Computed values

## Cr3IrB3 (Cmcm)
r2SCAN meta-GGA results
E_form: -0.29 eV per atom

## RhNiFe₂ (Cmmm)
r2SCAN meta-GGA results
wavelength of the dip in R(λ): 650 nm
reflectance at the local minimum of the reflection spectrum: 57 %

## PaCaCl₆ (R-3)
r2SCAN+rVV10 results
mn* parallel to the (001) plane: 6.8 m₀
electron effective mass along c: 6.2 m₀

## SnPd₉Sb₂ (P4/mmm)
r2SCAN meta-GGA results
DOS at the Fermi level (SOC included): 0.55 per eV per atom

## Ni₃ZrP₂ (C2/m)
r2SCAN meta-GGA results
N(EF): 0.48 per eV per atom

## Co₃Nb₂B₂ (C2/m)
r2SCAN meta-GGA results
incompressibility: 247 GPa

## orthorhombic Ta₂ZnO₆
r2SCAN meta-GGA results
E(VB) − E(VB−1): 0.00 eV

## PtFr₄O₄ (I4/m)
r2SCAN+rVV10 results
shortest Pt–O bond length: 1.95 Å
shortest Fr–O bond length: 2.88 Å

## RhMnKCl₆ (P312)
r2SCAN+U+rVV10 results
computed min. direct gap: 2.09 eV

## Pt₆MoTa (Pmm2)
r2SCAN meta-GGA results
interband ε2 at 3 eV: 29
interband ε2 at 5 eV: 9.7

## In₂Ni₉Cr (P4/mmm)
r2SCAN meta-GGA results
average atomic basin volume of chromium from Bader analysis: 9.8 Å^3
average atomic basin volume of nickel from Bader analysis: 11.8 Å^3
average atomic basin volume of indium from Bader analysis: 14.0 Å^3

## SnLiSbCl₆ (P312)
r2SCAN+rVV10 shifted to the HSE06 gap results
long-wavelength limit of the optical refractive index n∞: 2.17
high-frequency dielectric constant: 4.73
n(589 nm): 2.31
double refraction at long wavelengths: 0.009
double refraction for 589 nm light: 0.027
Vd: 10

## K2PbVCl6 (P-1)
r2SCAN+U+rVV10 results
electric field gradient Vzz at V: 0.152 ×10²¹ V/m²
EFG asymmetry parameter η at the V site: 0.63
V NQCC (absolute value): 0.192 MHz
highest pure quadrupole resonance frequency of vanadium: 0.039 MHz

## InUF6 (Fm-3m)
r2SCAN+U results
shortest U–F bond length: 2.09 Å
shortest In–F bond length: 2.71 Å

## Sc2Mn3Ru (C2/m)
r2SCAN meta-GGA results
electric field gradient Vzz at Sc: -0.80 ×10²¹ V/m²
EFG asymmetry parameter η at the Sc site: 0.03
Sc NQCC (absolute value): 4.26 MHz
highest pure quadrupole resonance frequency of scandium: 0.912 MHz
electric field gradient Vzz at Ru: -5.86 ×10²¹ V/m²
EFG asymmetry parameter η at the Ru site: 0.79

## C₃₀H₂₆N₈NiO₄S₆ (P-1)
r2SCAN+rVV10 results
electric field gradient Vzz at Ni: -17.1 ×10²¹ V/m²
EFG asymmetry parameter η at the Ni site: 0.23
Ni NQCC (absolute value): 67.1 MHz
highest pure quadrupole resonance frequency of nickel: 33.9 MHz

## In₃Pt₂Ba₂ (C2/m)
r2SCAN meta-GGA results
interband ε2 at 3 eV: 9.6
interband ε2 at 5 eV: 4.7

## SnBaTe₂ (P2₁/c)
r2SCAN+rVV10 results
ΔE_hull: 24 meV atom⁻¹
cohesion energy: 3.85 eV per atom
ρ_calc: 5.69 g/cm³
heat of formation with spin-orbit effects included: -1.166 eV per atom

## Cu₂Pd₅Te (I4/mmm)
r2SCAN meta-GGA results
plasma frequency: 2.74 eV
rms Fermi velocity ⟨v_F²⟩^(1/2): 3.48 ×10⁵ m/s
ρλ: 26.0 ×10⁻¹⁶ Ω m²
smallest intraband plasma frequency: 2.68 eV
max. plasma freq.: 2.85 eV
ρλ product along the best axis: 24.7 ×10⁻¹⁶ Ω m²

## HgCsBr₃ (Pm-3m)
r2SCAN+rVV10 results
absorption cross section per particle volume (C_abs/V) for a small sphere immersed in water, 400 to 700 nm: 6.1 μm²/μm³
absorption cross section per particle volume (C_abs/V) for a small sphere immersed in water, 700 to 1350 nm: 3.0 μm²/μm³

## CsSr2AtO6 (R3)
r2SCAN shifted to the HSE06 gap results
long-wavelength limit of the optical refractive index n∞: 1.84
high-frequency dielectric constant: 3.39
n(589 nm): 1.90
double refraction at long wavelengths: 0.012
double refraction for 589 nm light: 0.012
Vd: 16

## In₂Pd₄MgLa (R-3m)
r2SCAN meta-GGA results
elastic constant C11: 152 GPa
elastic constant C12: 89.0 GPa
elastic constant C13: 75.9 GPa
elastic constant C33: 103 GPa
elastic constant C44: 22.2 GPa
elastic constant C14: -6.8 GPa

## HfMgK₂S₄ (P2/m)
r2SCAN meta-GGA results
E(VB) − E(VB−1): 0.01 eV

## Rh₂Ni₇Y₃ (R-3m)
r2SCAN meta-GGA results
electron occupation of the 4d subshell per yttrium atom: 2.2
centroid of the occupied Y 4d PDOS (EF = 0): -2.66 eV
electron occupation of the 3d subshell per nickel atom: 8.8
centroid of the occupied Ni 3d PDOS (EF = 0): -1.93 eV
electron occupation of the 4d subshell per rhodium atom: 8.4
centroid of the occupied Rh 4d PDOS (EF = 0): -2.66 eV

## Sr5FeMo4O15 (P1)
r2SCAN+U shifted to the HSE06 gap results
refractive index at 589 nm at 34° to the c axis: 2.01
principal refractive index at 589 nm (8° from a): 2.79
index of refraction at 40° to the b-axis for a wavelength of 589 nm: 3.26

## PbZr3O8 (I-42m)
r2SCAN shifted to the HSE06 gap results
direct absorption onset at α = 1 μm⁻¹: 3.69 eV
computed absorption onset energy minus bandgap: 0.10 eV
direct absorption onset at α = 10 μm⁻¹: 4.03 eV
direct contribution to the absorption coefficient at 589 nm: 0.00 per μm
theoretical maximum power conversion efficiency of a 0.5 μm thick solar cell from direct absorption: 0.6 %

## clathrate-I Si
r2SCAN meta-GGA results
r2SCAN band gap without spin-orbit coupling: 1.42 eV
experimental value: Si (diamond, Fd-3m): band gap 1.11 eV (298 K)

## Al₆Cu₅Pt (Immm)
r2SCAN meta-GGA results
average atomic basin volume of platinum from Bader analysis: 27.9 Å^3
average atomic basin volume of copper from Bader analysis: 17.4 Å^3
average atomic basin volume of aluminum from Bader analysis: 7.1 Å^3

## Hf₃TeBr₇ (Cm)
r2SCAN+rVV10 shifted to the HSE06 gap results
long-wavelength limit of the optical refractive index n∞: 2.41
high-frequency dielectric constant: 5.79
n(589 nm): 2.64
double refraction at long wavelengths: 0.174
double refraction for 589 nm light: 0.695
direct absorption onset at α = 1 μm⁻¹: 1.11 eV

## UBaKBr₆ (P-31c)
r2SCAN+U results
shortest U–Br bond length: 2.93 Å
shortest Ba–Br bond length: 3.23 Å
shortest K–Br bond length: 3.34 Å

## C₁₃H₁₇NO₃ (P-1)
r2SCAN+rVV10 results
ΔE_hull: 164 meV atom⁻¹
cohesion energy: 4.75 eV per atom
ρ_calc: 1.35 g/cm³

## C₁₈H₂₀N₄O₄ (P1)
r2SCAN+rVV10 results
electron m* at 2° relative to the a axis: 3.5 m₀
me* at 9° from the ab-plane normal: 30 m₀